First-principles data

LAK on r²SCAN geometries gives an O atom (bonded to 2 In and 2 Zn; 3.78 Å from the defect) at an O vacancy (charge +2; the missing O was bonded to 3 In and 1 Zn; nearest metals Zn at 2.1 Å, In at 2.4 Å, In at 2.5 Å, In at 3.0 Å and Zn at 3.7 Å) in amorphous indium zinc oxide with an atomic In:Zn ratio of 2:1 (remark: such values missed their lab check; a learned potential made the glass; includes a lasting rearrangement of the glass) a quadrupole coupling C_Q of ¹⁷O of -2.89 MHz.
r²SCAN with semicore states gives an O atom (bonded to 3 Ga at 1.86 to 1.96 Å) (the higher in coupling of 2 such) in amorphous indium gallium oxide with an atomic In:Ga ratio of 1:5 (defect-free, melt-quenched sample 7) (remark: such values missed their lab check; a learned potential made the glass) a quadrupole coupling C_Q of ¹⁷O of 6.32 MHz.
r2SCAN meta-GGA gives an O atom (bonded to 4 Zn; 3.07 Å from the defect) at interstitial H (charge +1; as a hydroxyl; nearest metals Zn at 2.4 Å, Zn at 2.6 Å, Zn at 2.6 Å, Zn at 2.8 Å and Zn at 2.9 Å) in amorphous In-Zn oxide (In:Zn = 1:5) (remark: such values missed their lab check; a learned potential made the glass; includes a lasting rearrangement of the glass) a quadrupole coupling C_Q of ¹⁷O of -1.60 MHz and a field-gradient asymmetry η of 0.62.
r2SCAN meta-GGA gives an O atom (bonded to 2 Ga and 1 Zn; 3.49 Å from the defect) at an O vacancy (charge +2; the missing O was bonded to 3 Ga; nearest metals Ga at 2.7 Å, Ga at 2.7 Å, Ga at 3.3 Å, Zn at 3.3 Å and Ga at 3.3 Å) in amorphous gallium zinc oxide with an atomic Ga:Zn ratio of 2:1 (remark: such values missed their lab check; a learned potential made the glass; the sign means little, as η is near 1) a quadrupole coupling C_Q of ¹⁷O of 4.96 MHz and a field-gradient asymmetry η of 1.
LAK on r²SCAN geometries predicts that an O atom (bonded to 2 In and 1 Ga at 1.87 to 2.33 Å) in amorphous In-Ga oxide (In:Ga = 3:1) (defect-free, quenched sample 7) (remark: such values missed their lab check; a learned potential made the glass) has a quadrupole coupling C_Q of ¹⁷O of -3.25 MHz.
r2SCAN meta-GGA gives an O atom (bonded to 3 In and 1 Zn; 2.91 Å from the defect) at an O vacancy holding two H (charge +2; as one H on metal and a hydroxyl; the missing O was bonded to 1 In and 2 Ga; nearest metals Ga at 1.9 Å, In at 2.1 Å, Ga at 2.5 Å, In at 3.1 Å and Ga at 3.5 Å) in amorphous mixed oxide of indium, gallium and zinc in the atomic proportions 2:3:1 (remark: such values missed their lab check; a learned potential made the glass) a quadrupole coupling C_Q of ¹⁷O of -2.26 MHz and a field-gradient asymmetry η of 0.73.
LAK on r²SCAN geometries gives an O atom (bonded to 1 In and 2 Ga; 3.92 Å from the defect) at an O vacancy (charge +2; the missing O was bonded to 1 In and 2 Ga; nearest metals Ga at 1.7 Å, Ga at 1.8 Å, In at 2.1 Å, Ga at 2.9 Å and Ga at 3.2 Å) in amorphous In-Ga oxide (In:Ga = 1:1) (remark: such values missed their lab check; a learned potential made the glass; includes a lasting rearrangement of the glass) a quadrupole coupling C_Q of ¹⁷O of 5.02 MHz.
HSE06 on r²SCAN geometries gives an O atom (bonded to 3 In and 1 Zn; 3.37 Å from the defect) at interstitial H (charge +1; as a hydroxyl; nearest metals In at 2.5 Å, Ga at 2.6 Å, In at 2.7 Å, In at 2.7 Å and In at 2.7 Å) in amorphous mixed oxide of indium, gallium and zinc in the atomic proportions 3:1:1 (remark: such values missed their lab check; a learned potential made the glass) a quadrupole coupling C_Q of ¹⁷O of -1.31 MHz.
LAK on r²SCAN geometries gives an O atom (bonded to 2 In and 1 Zn; to 2 In and 2 Zn without the defect; 3.05 Å from the defect) at interstitial H (charge -1; as a hydroxyl; nearest metals Zn at 2.5 Å, Zn at 2.5 Å, In at 2.7 Å, Zn at 2.7 Å and Zn at 2.8 Å) in amorphous mixed oxide of indium, gallium and zinc in the atomic proportions 1:1:4 (remark: such values missed their lab check; a learned potential made the glass; metals trap two of the electrons, and in HSE06 such forms are almost never as stable as charge +1; includes a lasting rearrangement of the glass) a quadrupole coupling C_Q of ¹⁷O of 4.46 MHz.
LAK on r²SCAN geometries predicts that an O atom (of a hydroxyl; neighbours Zn at 2.05 Å (which has 3 O), Zn at 2.08 Å (5 O), Zn at 2.16 Å (5 O); H at 0.968 Å; 0.97 Å from the defect) at interstitial H (charge -1; as a hydroxyl; nearest metals Zn at 2.2 Å, Zn at 2.4 Å, Zn at 2.4 Å, Zn at 2.4 Å and Zn at 2.7 Å) in amorphous Ga-Zn oxide (Ga:Zn = 1:2) (remark: such values missed their lab check; a learned potential made the glass; metals trap two of the electrons, and in HSE06 such forms are almost never as stable as charge +1; includes a lasting rearrangement of the glass) has a quadrupole coupling C_Q of ¹⁷O of -7.16 MHz and a field-gradient asymmetry η of 0.26.
HSE06 on r²SCAN geometries predicts that an O atom (bonded to 4 In; 2.63 Å from the defect) at an O vacancy holding one H (charge -1; as H on metal; the missing O was bonded to 2 In and 2 Zn; nearest metals Zn at 1.9 Å, In at 2.1 Å, In at 2.3 Å, Zn at 2.7 Å and Zn at 3.2 Å) in amorphous indium zinc oxide with an atomic In:Zn ratio of 1:2 (remark: such values missed their lab check; a learned potential made the glass; it may ionize in a larger cell; metals trap two of the electrons, and in HSE06 such forms are almost never as stable as charge +1) has a quadrupole coupling C_Q of ¹⁷O of 2.49 MHz.
LAK on r²SCAN geometries gives an O atom (bonded to 2 In and 2 Ga at 1.96 to 2.16 Å) in amorphous indium gallium oxide with an atomic In:Ga ratio of 1:2 (defect-free, melt-quenched sample 8) (remark: such values missed their lab check; a learned potential made the glass; the sign means little, as η is near 1) a quadrupole coupling C_Q of ¹⁷O of -1.51 MHz.
r²SCAN with semicore states predicts that an O atom (bonded to 1 In and 2 Ga at 1.84 to 2.07 Å) in amorphous In-Ga oxide (In:Ga = 2:1) (defect-free, quenched sample 6) (remark: such values missed their lab check; a learned potential made the glass) has a quadrupole coupling C_Q of ¹⁷O of 4.00 MHz.
LAK on r²SCAN geometries gives an O atom (bonded to 1 In and 3 Zn at 1.94 to 2.11 Å) in amorphous indium zinc oxide with an atomic In:Zn ratio of 1:3 (defect-free, melt-quenched sample 5) (remark: such values missed their lab check; a learned potential made the glass) a quadrupole coupling C_Q of ¹⁷O of -0.56 MHz.
HSE06 on r²SCAN geometries predicts that an O atom (bonded to 3 In and 1 Zn; 3.01 Å from the defect) at an O vacancy holding one H (charge -1; as H on metal; the missing O was bonded to 4 In; nearest metals In at 1.7 Å, In at 2.4 Å, In at 2.4 Å, In at 2.8 Å and Zn at 3.4 Å) in amorphous indium zinc oxide with an atomic In:Zn ratio of 5:1 (remark: such values missed their lab check; a learned potential made the glass; metals trap two of the electrons, and in HSE06 such forms are almost never as stable as charge +1) has a quadrupole coupling C_Q of ¹⁷O of 2.68 MHz.
r2SCAN meta-GGA predicts that an O atom (bonded to 3 Ga; 2.83 Å from the defect) (the higher in coupling of 2 such) at an O vacancy holding one H (charge -1; as H on metal; the missing O was bonded to 2 Ga and 1 Zn; nearest metals Ga at 1.6 Å, Ga at 1.6 Å, Zn at 2.3 Å, Ga at 2.9 Å and Ga at 3.1 Å) in amorphous gallium zinc oxide with an atomic Ga:Zn ratio of 5:1 (remark: such values missed their lab check; a learned potential made the glass; metals trap two of the electrons) has a quadrupole coupling C_Q of ¹⁷O of 5.96 MHz and a field-gradient asymmetry η of 0.39.